Calculations on a neutral Ag vacancy in wurtz-stannite AgCd₂GaSe₄ (32-atom cell, chemical potentials of the pure elements) with PET-MAD-S 1.6 (machine-learned potential) yield a defect formation enthalpy ΔHf of 0.72 eV.